Simulation summary

GGA-PBEsol gives the (001) surface of TlPO3 (P21/c) (12.1 Å film) an E_surf of 0.14 J m-2.
MACE-MPA-0 (machine-learned potential) gives a CaZnSn(001) slab (Pnma) (4.0-Å-thick slab) an E_surf of 0.76 J m-2.
HISS gives a Ca2PN3(001) slab (Cmce) (11.2-Å-thick slab) (remark: doubtful: it includes the strain energy of another functional's geometry) an E_surf of 1.27 J m-2.
AM05 gives a Mg2CdZn2S5(100) slab (I-4m2) (3.9-Å-thick slab) (remark: doubtful: it includes the strain energy of another functional's geometry) an E_surf of 0.47 J m-2.
MS0 gives a TiVAs(100) slab (P4/nmm) (10.6-Å-thick slab) (remark: doubtful: it includes the strain energy of another functional's geometry) an E_surf of 2.13 J m-2.
optB88-vdW gives a BaMgAu2Zn2(10-10) slab (P-3m1) (15.6-Å-thick slab) (remark: doubtful: it includes the strain energy of another functional's geometry) an E_surf of 1.31 J m-2.
GGA-PBEsol predicts that a Mg2TaN3(110) slab (C2/c) (9.9-Å-thick slab) has an E_surf of 1.55 J m-2.
r²SCAN+D4+SOC gives a LiSrZnF6(11-20) slab (P312) (7.7-Å-thick slab) (remark: doubtful: it includes the strain energy of another functional's geometry) an E_surf of 0.56 J m-2.
GGA-PBEsol gives a ZrAgAl(11-20) slab (P-6m2) (11.2-Å-thick slab) an E_surf of 1.74 J m-2.
mBEEF predicts that a Tl2PdClBr3(010) slab (Amm2) (15.2-Å-thick slab) (remark: doubtful: it includes the strain energy of another functional's geometry) has an E_surf of 0.18 J m-2.
TPSS predicts that the (11-20) surface of CdHgO2 (R-3m) (7.0 Å film) (remark: doubtful: it includes the strain energy of another functional's geometry) has an E_surf of 0.39 J m-2.
r²SCAN predicts that a B2NP(110) slab (Pmc21) (12.5-Å-thick slab) has an E_surf of 0.43 J m-2.
GGA-PBEsol gives a ZrCo2P2(11-20) slab (P-3m1) (3.6-Å-thick slab) an E_surf of 2.08 J m-2.
GGA-PBEsol predicts that the (010) surface of MgGeN2 (P21/c) (9.8 Å film) has an E_surf of 1.50 J m-2.
r²SCAN gives the (010) surface of Hf3P (Cmcm) (5.1 Å film) an E_surf of 2.01 J m-2.
r²SCAN predicts that the (11-20) surface of 15R-ZnS (R3m) (3.8 Å film) has an E_surf of 0.43 J m-2.
DFT-LDA predicts that an In4AlAs3Sb2(010) slab (Cm) (4.4-Å-thick slab) (remark: doubtful: it includes the strain energy of another functional's geometry) has an E_surf of 0.55 J m-2.
SevenNet-l3i5 (machine-learned potential) gives a L12 Ni3Ge(111) slab (10.2-Å-thick slab) an E_surf of 1.48 J m-2.
r²SCAN predicts that a hafnium germanate(100) slab (P4/nbm) (10.2-Å-thick slab) has an E_surf of 1.12 J m-2.
r²SCAN gives a zinc-blende lithium chloride(110) slab (15.4-Å-thick slab) an E_surf of 0.27 J m-2.
mBEEF gives a BaInGe(11-20) slab (P3m1) (9.1-Å-thick slab) (remark: doubtful: it includes the strain energy of another functional's geometry) an E_surf of 0.57 J m-2.
GGA-PBEsol gives a HfCoNiIn(110) slab (F-43m) (8.7-Å-thick slab) an E_surf of 1.78 J m-2.
PET-MAD-S 1.6+D3(BJ) (machine-learned potential) predicts that a BaSr3S4(110) slab (P4/mmm) (12.2-Å-thick slab) has an E_surf of 0.52 J m-2.
HSE predicts that a NiAuZn3(010) slab (P21/m) (7.3-Å-thick slab) (remark: doubtful: it includes the strain energy of another functional's geometry) has an E_surf of 1.28 J m-2.